DFT results

Compound, Symmetry, Theory, Density of electronic states at εF [per eV per atom]
SrLaTi2O6, I-42m, r2SCAN+U, 0.20
La3PdN, P2/m, r2SCAN+rVV10, 0.51
Ni5AgGa4, P4/mmm, r2SCAN meta-GGA, 0.44
Hf2V4Ga3N3, C2/c, r2SCAN meta-GGA, 0.41
La2Cu3Ga4Al, P-4m2, r2SCAN meta-GGA, 0.39
BiSb2, C2/m, r2SCAN+rVV10, 0.016
HfMoAl6, P4/mmm, r2SCAN meta-GGA, 0.30
Zr10CrSb5, I422, r2SCAN meta-GGA, 0.68